DFT results

Within r2SCAN+rVV10, the reaction Zn* + 2 F* + 2 CH4(g) → Zn vacancy + Zn(CH3)2(g) + 2 HF(g) at a top Zn atom (originally bonded to 5 F) on (110) ZnF₂ (simulation cell with a 1.65 nm² cross-section parallel to the surface) (remark: this method missed its lab check on which materials etch) is found to have an overall ΔE per removed atom of 5.83 eV. Within r2SCAN + Boltzmann transport with a constant mean free path, orthorhombic Nb₃B₄ (Immm) (crystal structure from r²SCAN, cell edges a, b, c in order of increasing length) (remark: not checked against measurements) is found to have a [ρ(B) − ρ(0)]/ρ(0) (orbital, B ⊥ J, mean of three axes, Bλ = 100 T nm) of 1.7 %, a [ρ(B) − ρ(0)]/ρ(0) (orbital, B ⊥ J, mean of three axes, Bλ = 1000 T nm) of 39 %, an orbital Δρ/ρ (B ∥ I, three-axis average, Bℓ = 100 T nm) of 1.0 % and an orbital Δρ/ρ (B ∥ I, three-axis average, Bℓ = 1000 T nm) of 19 %. Within rev-vdW-DF2, W substituting for one Ti atom at a depth of 1.0 Å in Si-terminated C54 TiSi₂(111) (lattice parameters a < b < c) (remark: the clean surface is partly reconstructed) is found to have a height of the tungsten atom over the uppermost atoms of the pristine surface of -1.10 Å, an off-site displacement of W of 0.13 Å, a W–Si nearest-neighbour distance of 2.48 Å, an atoms-in-molecules (AIM) charge of tungsten of 0.01 e and a maximum relaxation distance of any host atom of 0.11 Å. the gas-phase reaction SiH3OCH(CH2N(CH3)2)(CH3) → SiH3OCH(CH2NCH3)(CH3) + CH3 was studied in r2SCAN+rVV10//PBE0-D3(BJ) (remark: not checked against measurements), where its reaction enthalpy Δ_rH at T = 298 K equals 293.0 kJ mol⁻¹. A Ca_Zn center in rhombohedral GaInZnO₄ (R3m) (charge-neutral defect, ordered configuration, averaged over crystal directions) was studied in PBEsol (partly with r2SCAN force constants) + T-matrix and Boltzmann transport (remark: the same calculation in r2SCAN missed its lab check; the real, disordered material conducts heat much less well), where its critical defect concentration for a 10% drop in κ_L at room temperature equals 1.1e+20 cm⁻³. the gas-phase reaction RuCp2 + SiH(OSiH3)3 → RuHCp + Si(OSiH3)3(cyclo[CHCHCHCHCH]) (second reactant: a molecular model of a hydride; surface modeled: silica) was studied in PW6B95-D3(BJ)//ωB97X-D3(BJ) (remark: not checked against measurements), where its enthalpy change of the reaction at 298 K equals 339.0 kJ mol⁻¹. the gas-phase protolysis SiH3N(CH3)2 + N2H4 → SiH2(N(CH3)2)(NHNH2) + H2 was studied in r2SCAN-D4//ωB97X-D3(BJ) (remark: the same calculation in ωB97M-V missed its lab check on activation energies), where its enthalpy barrier at 298 K with respect to the free reactants on the singlet potential energy surface equals 111.8 kJ mol⁻¹. A Rh_W center in 2H-WSe₂ (Δμ_i = 0 for all elements, relative to the elemental phases) was studied in r2SCAN+rVV10 with HSE06 band edges (remark: not checked against measurements), where its formation energy (E_F = E_g/2) equals 2.85 eV and its favored charge state for the Fermi level at the gap center equals 0.00 e.